First-principles data

Crystal & Symmetry & System & Theory & Remark & Result \\
\hline
wurtzite AlN & P63mc & Ca on Al's site next to S on N's site, charge 0, atom: Al with 3 N at 1.85 to 1.87 Å and 1 S at 2.18 Å, 2.2 Å from the defect & DFT-r2SCAN & - & QTAIM atomic charge of Al in the ground state 2.38 e; change in Al Bader charge relative to the perfect crystal -0.02 e \\
OH-terminated amorphous Al2O3 (7.2 OH nm⁻²) & - & surface Al atom (bonded to 4 O, and to N of the adsorbate; 1.7 Å below the adsorbate-free surface's top heavy atom) beside intact adsorbed ZrCp(NMe2)3, adsorbed at an areal density of 0.45/nm² & r2SCAN on r2SCAN+rVV10 geometries & one small patch, and a learned potential made the glass; the surface is metastable, as it has a lower form; at best metastable, as a reacted form is lower; a bond of the surface opens & Q_Bader of Al (ground state) 2.50 e; Bader charge of Al with the core hole (hole charge included) 2.89 e \\
amorphous HfO2 sandwiched between Ti3AlC(001) electrodes & - & Al atom (bonded to 8 Ti at 2.69 to 3.12 Å, 1 Hf at 2.79 Å and 1 La at 3.18 Å; bonded to the added La; in the electrode's outer plane) at La on Hf's site (2.7 Å into the amorphous HfO2 from the electrode's outer plane) in a stack & DFT-r2SCAN & one small model of the interface; the stack's own moments are left out & topological (Bader) charge of Al in the ground state -1.30 e \\
zinc blende aluminum arsenide & F-43m, cubic & C_As-V_As pair, q = 0 & DFT-r2SCAN & - & Bader charge on a single Al atom at 1.6 Å from the defect centre 1.98 e; average Bader charge of 2 Al atoms 2.8 Å from the defect center 2.06 e; average Bader charge of 2 Al atoms 3.1 Å from the defect center 1.50 e; average Bader charge of 2 As atoms 3.3 Å from the defect center -1.94 e; average Bader charge of 2 As atoms 3.4 Å from the defect center -2.00 e; Bader charge on a single Al atom at 3.9 Å from the defect centre 2.06 e \\
rhombohedral lanthanum aluminate & - & V_O-V_O pair, q = 0 & DFT-r2SCAN & the vacancy's electrons may be shared out unevenly & Bader charge on a single Al atom at 1.3 Å from the defect centre 1.17 e; average Bader charge of 2 La atoms 2.3 Å from the defect center 1.94 e; Bader charge on a single O atom at 2.3 Å from the defect centre -1.59 e; Bader charge on a single O atom at 2.8 Å from the defect centre -1.58 e; Bader charge on a single Al atom at 3.0 Å from the defect centre 2.21 e; average Bader charge of 2 O atoms 3.0 Å from the defect center -1.58 e \\
(0001)-oriented β-Si3N4 with 6.0 F per nm² and 6.0 NH per nm² & - & Al atom (bonded to 3 C, and to F of the surface) of intact adsorbed AlMe3, adsorbed at an areal density of 0.67/nm² & r2SCAN on r2SCAN+rVV10 geometries & at best metastable, as a reacted form is lower & Q_Bader of Al (ground state) 2.30 e; Bader charge of Al with the core hole (hole charge included) 2.39 e; gain in QTAIM electron population of the adsorbate due to the core hole (exaggerates the charge transfer) 0.08 \\
bare (101) surface of anatase TiO2 & - & Al atom (bonded to O and 2 C, and to O of the surface) of intact adsorbed AlMe2(OiPr), adsorbed at an areal density of 0.86/nm² & r2SCAN on r2SCAN+rVV10 geometries & - & Q_Bader of Al (ground state) 2.37 e; Bader charge of Al with the core hole (hole charge included) 2.57 e; gain in QTAIM electron population of the adsorbate due to the core hole (exaggerates the charge transfer) 0.23 \\
NH-terminated TiN(111) (1 ML of NH on the sites of the next N layer) & - & Al atom (in AlCl2; bonded to 2 Cl, and to 2 N of the surface) of the adsorbed product of the step N-H* + AlCl3 → N-AlCl2* + HCl, adsorbed at an areal density of 1.08/nm² & r2SCAN on r2SCAN+rVV10 geometries & an idealized termination; the product may have lower forms & Q_Bader of Al (ground state) 2.40 e; Bader charge of Al with the core hole (hole charge included) 2.54 e; gain in QTAIM electron population of the adsorbate due to the core hole (exaggerates the charge transfer) 0.62 \\
Si(100)-(2×1) with two Br atoms per dimer, one at each end & - & Al atom (in C2H6Al; bonded to 2 C, and to Br of the surface) of reacted AlMe3 (split into C2H6AlBr (with Br from the slab, with no bond to the surface) and CH3 (on Si)), adsorbed at an areal density of 0.85/nm² & r2SCAN on r2SCAN+rVV10 geometries & other products may be lower & Q_Bader of Al (ground state) 2.24 e; Bader charge of Al with the core hole (hole charge included) 2.19 e; gain in QTAIM electron population of the adsorbate due to the core hole (exaggerates the charge transfer) 0.43 \\